Computed values

IrSi2 in Fm-3m, No. 225 / DFT (r2SCAN) / formation energy -0.53 eV per atom
CoPt7N16 in R-3, No. 148 / DFT (r2SCAN) / density 12.45 g/cm³ / energy above competing phases 385 meV/atom / cohesive energy 4.70 eV/atom / states at Fermi level 0.19 per eV per atom
sulvanite Cu3NbTe4 in P-43m / HSEsol / calculated band gap 1.57 eV
Hf4InN in P2/m, No. 10 / DFT (r2SCAN) / formation energy -0.74 eV per atom